DFT results

Sr4Sb2Te (112) surface (I-42d, No. 122)
functional: r2SCAN+rVV10
remark: may be polar
surface energy: 0.71 J/m2

AlSiTe (R-3m), (0001) surface
functional: r2SCAN+rVV10
surface energy: 0.12 J/m2

Ho3Er3Ta4B20 (P6/mmm), (0001) surface
functional: LDA
surface energy: 3.21 J/m2

Bi2O3 (02-21) surface (R3, No. 146)
functional: r2SCAN
surface energy: 0.47 J/m2

CeMgZr3N6 (10-1) surface (P21/m, No. 11)
functional: r2SCAN
remark: may be polar
surface energy: 1.42 J/m2

PdPtCdBi (010) surface (Cmcm, No. 63)
functional: r2SCAN
surface energy: 0.60 J/m2

Sr23SiO24 (043) surface (Cm, No. 8)
functional: r2SCAN
remark: may be polar
surface energy: 0.60 J/m2

Ho2Ni2Pb (041) surface (Cmmm, No. 65), spin-paired calculation
functional: r2SCAN
surface energy: 1.15 J/m2

KBaWN3 (010) surface (Cmce, No. 64)
functional: r2SCAN
surface energy: 0.36 J/m2

Ge2V2O7 (100) surface (C2/c, No. 15)
functional: r2SCAN+U
surface energy: 0.84 J/m2

BeAl2SnN4 (Pc), (010) surface
functional: r2SCAN
surface energy: 1.69 J/m2

Sb3Te4 (0001) surface (R-3m, No. 166)
functional: r2SCAN+D4
surface energy: 0.15 J/m2

Ga3Al4SbAs6 (211) surface (C2, No. 5)
functional: r2SCAN
remark: may be polar
surface energy: 0.82 J/m2

Sr3MgSi2O8 (C2/c), (11-2) surface
functional: r2SCAN
surface energy: 1.11 J/m2

LiCu5Mg3Zn4Al4Se16 (-111) surface (P1, No. 1)
functional: r2SCAN
surface energy: 0.48 J/m2

MgCoSc2SbI4 (11-20) surface (P3m1, No. 156), spin-paired calculation
functional: r2SCAN+rVV10
surface energy: 0.65 J/m2

NbNiSi (112) surface (Pnma, No. 62), spin-paired calculation
functional: r2SCAN
surface energy: 2.46 J/m2

TbFeB4 (Pbam), (041) surface
functional: r2SCAN
surface energy: 2.23 J/m2

ZrMoO5 (130) surface (C2/c, No. 15)
functional: r2SCAN
surface energy: 0.57 J/m2

YPt2Al (20-23) surface (P63/mmc, No. 194)
functional: r2SCAN
surface energy: 1.59 J/m2

RhPdZnBi (010) surface (Cmcm, No. 63)
functional: PBEsol
surface energy: 0.61 J/m2

KBa7Sb3Te3 (01-12) surface (R3, No. 146)
functional: r2SCAN+rVV10
remark: may be polar
surface energy: 0.64 J/m2

K2Ag(HF2)I2 (150) surface (C2221, No. 20)
functional: r2SCAN+rVV10
surface energy: 0.25 J/m2

VTc2Ge (221) surface (Fm-3m, No. 225)
functional: r2SCAN+rVV10
surface energy: 3.02 J/m2

ordered Sn0.1Si0.9 (13-1) surface (C2/m, No. 12)
functional: r2SCAN
surface energy: 1.33 J/m2

Sr2Si3O8 (001) surface (P21/c, No. 14)
functional: r2SCAN
surface energy: 0.55 J/m2

Hf2GaGe (110) surface (Pmma, No. 51)
functional: r2SCAN
surface energy: 1.49 J/m2

In5Ga3N8 (P-4), (001) surface
functional: r2SCAN
remark: may be polar
surface energy: 2.06 J/m2

Mn13Si2I24 (P-3), (2-1-11) surface
functional: r2SCAN+U+rVV10
surface energy: 0.24 J/m2

BaLaPd4Si4 (001) surface (P4/mmm, No. 123), alternate slab termination
functional: r2SCAN
surface energy: 0.90 J/m2

Th5AgIn2 (411) surface (I4/mcm, No. 140)
functional: r2SCAN
surface energy: 1.04 J/m2

InGa3As4 (P-43m), (210) surface
functional: r2SCAN+rVV10
surface energy: 0.97 J/m2